Simulation summary

crystal & symmetry & method & average volume per atom [A^3/atom] \\
\hline
B4 Ho1 V1 & P6/mmm & DFT (PBEsol) & 9.4 \\
O8 Sn3 Zn2 & P63mc & HSE06 hybrid DFT & 12.2 \\